Simulation summary

Crystal & Space group & System & Functional & Remark & Result \\
\hline
gas-phase dissociation Pt(allyl)2 → Pt(allyl) + allyl & - & - & ωB97M-V//ωB97X-D3(BJ) & not checked against measurements & bond dissociation energy at 0 K 4.07 eV \\
the reaction SiF3CH3* → CH3* + SiF3* on Si-terminated C49-TiSi2(021) (axes a < c < b) & - & - & optB88-vdW//rev-vdW-DF2 & the same calculation in rev-vdW-DF2 missed its lab check & forward activation barrier from the adsorbed reactant 1.90 eV; ETS − E(gas-phase reactant) 1.53 eV \\
2×1-reconstructed clean Si(001) surface at +3.0% biaxial in-plane strain & - & reaction SiH3CH3(g) → SiH2CH3* + H* (dissociative adsorption) at the two atoms of one dimer (bare Si and bare Si), 2.51 nm² supercell & rev-vdW-DF2//r²SCAN+rVV10 & not checked against measurements & adsorption energy before reaction (negative if bound) -0.57 eV; reaction energy ΔE, separated reactants → product -2.17 eV \\
amorphous Si3N4 with 4.3 NH2 and 4.3 NH per 100 Å² of surface & - & MoCl5 adsorbed on a full inhibitor layer of 1,2-ethanedithiol (bound by ethanedithiol + NH2* → C2H5S2* + NH3; 3.4 per nm²), less one molecule per cell,, surface cell area 1.16 nm² & transition-state theory on rev-vdW-DF2//r²SCAN+rVV10 & not checked against measurements; one patch of a glass that a learned potential made; the reference layer relaxed to a lower form; the slab has a lower form; with estimated vibrations & activation energy for molecular desorption from the Arrhenius equation at 400 °C 1.15 eV; decadic logarithm of the molecular desorption rate constant in s⁻¹ at 250 °C 6.5; decadic logarithm of the molecular desorption rate constant in s⁻¹ at 400 °C 9.0; decadic logarithm of the molecular desorption rate constant in s⁻¹ at 550 °C 10.6 \\
monoclinic HfO2 & P21/c & As on Hf's site, net spin 0 μB at charge -3 and 1 μB at charge -4 & r2SCAN & one charge is never the lowest (negative U); the same atoms are lower as another defect; a lower electronic state was found; it has rearranged away from the named sites; one vibration describes it poorly; one charge would lose its carrier to a band; such values missed their lab check & Huang–Rhys factor S for relaxation in charge state -3 from the geometry of charge state -4 95; ħω_eff, charge state q = -3, along the -3/-4 configuration coordinate 27 meV; ħω_eff, charge state q = -4, along the -3/-4 configuration coordinate 27 meV \\
Ti at the Σ3(112)[1-10] symmetric tilt GB in fcc Al & - & replacing Al, 1.28 solute atoms per nm² & LAK + Landauer transport & the same calculation in r2SCAN missed its lab check on pure metals' clean boundaries; the solute changed the boundary's structure; may not be converged & additional specific resistance due to the solute 0.142 fΩ m²; Sharvin-corrected specific resistance 0.493 fΩ m²; average electron reflection coefficient 40.7 %; Landauer–Büttiker conductance per unit area 0.8249 ×10¹⁵ S/m² \\
amorphous phase of In-Ga-Zn-O with 1:2:1 cation stoichiometry & - & Ga atom (bonded to 5 O at 1.92 to 2.08 Å), non-defective cell, melt-quench realization 2 & r²SCAN with semicore states & such values missed their lab check; a learned potential made the glass & quadrupole interaction constant C_Q of the ⁷¹Ga nucleus 14.9 MHz \\
W(110) (clean surface) & - & reaction [S]* + HfCl4 → Cl* + [S]HfCl3* at a full inhibitor layer of butanethiol (bound by BuSH → C4H9* + S* + ½ H2; 2.7 per nm²), 10 Pa gas pressure, 1.48 nm² cell & transition-state theory on r²SCAN+rVV10 & not checked against measurements; an unconfirmed saddle; the product can fall back, so it assumes a further step that takes 1 s; the top may be a constrained point on the way into the layer; with estimated vibrations & log10(net TOF / s⁻¹) at 150 °C, without competing reactions -7.3; log10(net TOF / s⁻¹) at 250 °C, without competing reactions -8.6; log10(net TOF / s⁻¹) at 350 °C, without competing reactions -9.4 \\
slab of Al0.25Ga0.75N with Si3N4-covered polar faces & - & N atom (bonded to 2 Al at 1.84 to 1.90 Å and 2 Ga at 1.95 to 2.00 Å; 1.8 Å from the defect's centre; 1.3 Å into the Al0.25Ga0.75N from the interface at the metal face (0001) of Al0.25Ga0.75N) at an Al dangling bond (backed by three N) (charge +1; 1.2 Å into the Al0.25Ga0.75N from the interface at the metal face (0001) of Al0.25Ga0.75N) in a stack & r²SCAN ΔSCF on HSE06 geometries & atoms' shifts narrowly missed their lab check; one small model of the interface & N 1s core-level shift (CLS) referenced to the same atom in the defect-free cell 0.68 eV \\
aqueous-phase reaction between H2O and SiH2Cl(SiH3) forming HCl and SiH2(OH)(SiH3) & - & undissociated solutes at 1 mol L⁻¹ in pure water, no explicit solvent molecules & DLPNO-CCSD(T)/CBS//B3LYP-D4 plus ωB97M-V/SMD solvation & checked against only a few measurements & ΔG_rxn at 25 °C 12.0 kJ/mol \\
zirconium-doped rocksalt AlN, dopant site fraction 18.8%, compensating cation-vacancy site fraction 6.25% & - & zero stress, one Al36Zr9N48 special quasirandom structure (SQS) & r²SCAN+rVV10 & this method missed its lab check & ΔE vs. wurtzite (B4) 178.4 meV per formula unit \\
amorphous SiO2 film surface with an areal OH density of 4.1/nm² & - & TiBr4 adsorbed, surface cell area 1.45 nm² & transition-state theory on rev-vdW-DF2//r²SCAN+rVV10 & not checked against measurements; one patch of a glass that a learned potential made; the reference surface relaxed to a lower form; the slab has a lower form & activation energy for molecular desorption from the Arrhenius equation at 250 °C 0.49 eV; decadic logarithm of the molecular desorption rate constant in s⁻¹ at 150 °C 11.6; decadic logarithm of the molecular desorption rate constant in s⁻¹ at 250 °C 12.7 \\
bare Ir(111) slab & - & surface Ir atom (bonded to 9 Ir, and to C of the adsorbate; 0.1 Å above the adsorbate-free surface's top heavy atom) beside the adsorbed product of the step Me* → CH2* + H* (earlier: Me is adsorbed alone), surface coverage 0.98 nm⁻² & PBEsol ΔSCF on r²SCAN+rVV10 geometries & the product may have lower forms & iridium 4f7/2 electron binding energy below the Fermi level after calibration against a single experimental peak 60.56 eV; Ir 4f7/2 chemical shift referenced to the substrate's own Ir 4f7/2 line -0.24 eV \\
Rh(401) & Fm-3m & unreconstructed (100) vicinal & r²SCAN+rVV10 on rescaled PBEsol geometries & not checked against measurements & specific surface energy 3.17 J m⁻² \\
bare Cu(111) & - & reaction SiH2I2 → SiH2I* + I* at a full inhibitor layer of aniline (bound by aniline → C6H6N* + ½ H2; 5.4 per nm²), less one molecule per cell,, 1.48 nm² cell, gas at 10 Pa & transition-state theory on r²SCAN+rVV10 & not checked against measurements; from a constrained structure, not a true saddle; the top may be a constrained point on the way into the layer; with estimated vibrations & log10 of the pre-exponential factor for the reaction from the adsorbed state in s⁻¹ at 400 °C 12.2; log10 k_fwd (k_fwd in s⁻¹, adsorbed reactant) at 400 °C 8.8 \\
Pca2₁ Hf0.5Zr0.5O2 with 18.8% Fe on cation sites, compensated by vacancies on 4.69% of O sites & - & zero stress, one Hf13Zr13Fe6O61 special quasirandom structure (SQS) & r²SCAN+rVV10 & an electronic state is unsure & ρ 7.598 g/cm³; effective polar phonon frequency 297 cm^-1 \\
MnP-type NiSi & Pnma & point defect Zn_Ni & RPBE & not checked against measurements & lowest principal elastic dipole moment (positive sign: defect expands the lattice) 4.1 eV; intermediate principal elastic dipole component (sign convention: positive = expansive) 6.9 eV; elastic dipole tensor, max. principal value (> 0 for expansion) 8.1 eV \\
amorphous InGaZnO4 of low density (5.24 g/cm³) & - & O atom (bonded to 1 In, 1 Ga and 2 Zn; to 2 In and 2 Zn without the defect; 2.28 Å from the defect) at an O vacancy holding one H (charge -1; as H on metal; the missing O was bonded to 2 Ga and 1 Zn; nearest metals Zn at 1.5 Å, Ga at 1.7 Å, Ga at 2.1 Å, In at 3.3 Å and In at 3.8 Å) & LAK on r²SCAN geometries & such values missed their lab check; a learned potential made the glass; metals trap two of the electrons, and in HSE06 such forms are almost never as stable as charge +1; the sign means little, as η is near 1 & NQCC C_Q for ¹⁷O -2.43 MHz \\
gas-phase reaction Zr(iBu)4 → Zr(iBu)3 + iBu & - & - & a collision-limit estimate on ωB97M(2)//PBE0-D3(BJ) & not checked against measurements & log10 of the upper limit to the high-pressure-limit rate constant (s⁻¹) at 200 °C -13.0; log10 of the upper limit to the high-pressure-limit rate constant (s⁻¹) at 300 °C -7.1; log10 of the upper limit to the high-pressure-limit rate constant (s⁻¹) at 400 °C -2.9 \\
periclase (MgO) & - & point defect Os_Mg, lowest-energy structure taken separately for each charge & DD-r²SCAN & not checked against measurements & transition level ε(+2/+1) measured from the VBM 3.48 eV; pressure coefficient of the energy separation from the VBM up to the (+2/+1) level -16 meV/GPa; pressure derivative of the (+2/+1) level depth below the conduction-band minimum 80 meV/GPa \\
the gas-phase ligand exchange ReF6 + Si2H6 → ReHF5 + SiH3SiH2F & - & - & transition-state theory with Eckart tunneling on ωB97M-V//ωB97X-D3(BJ) & not checked against measurements; strong spin-orbit coupling is left out & common logarithm of the high-pressure limiting rate coefficient in cm³ molecule⁻¹ s⁻¹ at 100 °C -25.0; common logarithm of the high-pressure limiting rate coefficient in cm³ molecule⁻¹ s⁻¹ at 200 °C -22.7; common logarithm of the high-pressure limiting rate coefficient in cm³ molecule⁻¹ s⁻¹ at 300 °C -21.2; common logarithm of the high-pressure limiting rate coefficient in cm³ molecule⁻¹ s⁻¹ at 400 °C -20.1 \\
monoclinic ZrO2 & P21/c & C_O–Ti_Zr pair, charge state +2, 3-fold coordinated O site, C1 symmetry & RPBE at r²SCAN's lattice & - & mean C–O distance (defect C to 2 O neighbours) 1.483 Å \\
bare Ru(0001) slab & - & O atom (bonded to C, and to Ru of the surface) of intact adsorbed CF3COOH, surface coverage 0.99 nm⁻² & RPBE ΔSCF on r²SCAN+rVV10 geometries & not checked against measurements & O 1s XPS chemical shift referenced to O bonded to C in the free CF3COOH molecule after addition of the adsorbate-free surface's work function -4.12 eV \\
Si3Ge (P-4m2) doped with gallium to 3.8×10²⁰ cm⁻³ (3.12% of the germanium sites) & - & ordered alloy supercell, periodic charge-neutral doping, pristine r2SCAN lattice constants, SOC not included & LAK on r²SCAN geometries & the same calculation in HSE06 missed its lab check & optical effective mass m*_opt (undoped host, rigid bands, same hole concentration) 0.340 m₀; unscreened plasma energy of the undoped host in the rigid-band approximation at the same hole concentration 1.24 eV \\
gaseous ScH2 & - & name: scandium dihydride & ωB97M-V//ωB97X-D3(BJ) & not checked against measurements; spin-contaminated & electron affinity (vertical) 0.60 eV; adiabatic EA 0.65 eV; vertical detachment energy of the anion 0.70 eV \\
elementary step CH2CH* + O* → CH2C* + OH* on Mo(321) & - & - & r²SCAN+rVV10//rev-vdW-DF2 & not checked against measurements & reaction energy for separately adsorbed reactants and products 0.26 eV \\
gas-phase dissociative electron attachment e⁻ + Zn(EtCp) → Zn + EtCp⁻ & - & - & B2GP-PLYP-D3(BJ)//ωB97X-D3(BJ) & not checked against measurements & minimum energy thermochemically required for the reaction at 0 K -1.08 eV \\
amorphous phase of In-Ga-Zn-O with 5:1:3 cation stoichiometry & - & O atom (bonded to 4 In; 3.32 Å from the defect) at interstitial H (charge -1; as a hydroxyl; nearest metals Zn at 2.4 Å, In at 2.5 Å, In at 2.6 Å, In at 2.9 Å and In at 3.1 Å) & LAK on r²SCAN geometries & such values missed their lab check; a learned potential made the glass; it may ionize in a larger cell; metals trap two of the electrons, and in HSE06 such forms are almost never as stable as charge +1; includes a lasting rearrangement of the glass & NQCC C_Q for ¹⁷O -2.47 MHz \\
O-deficient site (V_O) with added Cl close to the a-HfO2/a-In2O3 interface & - & at a depth of 1.0 Å in amorphous HfO2 from interface 1 & HISS & one site in one model; not checked against measurements & Eb(Cl) at constant q = +1 (vs. free Cl atom, Eb > 0 means bound) 4.43 eV \\
Si–C cleavage reaction of Si(OH)3-CH2SiH3 (a cluster modeling SiC or SiCO) with HF in water & - & 3 additional explicit water molecules, 1 M etchant, dissociative pathway & ωB97M-V/SMD//B3LYP-D4 & this method missed its lab check; the change with temperature is unreliable & Δ‡G at 80 °C (greatest increase from the reactants or any preceding local minimum) 166.7 kJ/mol; common logarithm of the transition-state theory (TST) rate per bond per second in 1 molar etchant at 80 °C -11.8 \\
HfZrO4 & Pc & Ga on Hf's site next to Si on Hf's site, polar orthorhombic phase, Hf and Zr in alternate (001) planes, charge -1 & r2SCAN & such values missed their lab check & initial-state O 1s BE shift vs. pristine bulk (one atom, 4.7 Å from defect center) -0.69 eV \\
amorphous In-Ga-Zn oxide (In:Ga:Zn = 4:2:3) & - & O atom (bonded to 1 In and 2 Ga; 3.38 Å from the defect) at interstitial H (charge -1; as a hydroxyl; nearest metals Zn at 2.6 Å, In at 2.6 Å, In at 2.7 Å, Ga at 2.8 Å and Ga at 3.1 Å) & HSE06 on r²SCAN geometries & such values missed their lab check; a learned potential made the glass; it may ionize in a larger cell; metals trap two of the electrons, and in HSE06 such forms are almost never as stable as charge +1 & NQCC C_Q for ¹⁷O 5.36 MHz \\